DFT results

Calculations on MoBr4 on Si-terminated tetragonal MoSi2(112) with 6.5 CH3 nm⁻² preadsorbed (in-plane cell area 1.24 nm²) with rev-vdW-DF2 (remark: the surface itself rearranges; the layer rearranges into a higher form than its reference, and a lower one may exist; an adsorbed state may be short-lived; the layer has a lower arrangement that the search missed; may include a further rebuilding of the surface) yield a longest molybdenum-bromine bond length in the adsorbate of 2.41 Å.